First-principles data

Within PBEsol, substitutional Y on the La site (Y_{La}) in tetragonal LaRhP (I41md, tetragonal) (1 in 10) is found to have a substitution energy of 0.01 eV.